DFT (r2SCAN) run on Ni1 Sb1 Th1 (Pnma) finished: net magnetic moment = 0.00 μB/atom
DFT (r2SCAN) run on Ag2 F6 Pt1 (P-3) finished: net magnetic moment = 0.00 μB/atom
DFT-PBE run on Cs4LiAlO4 (I-4) finished: net magnetic moment = 0.00 μB/atom
DFT (r2SCAN) run on Er1 H1 S1 (P4/nmm) (remark: 4f moments left out) finished: net magnetic moment = 0.00 μB/atom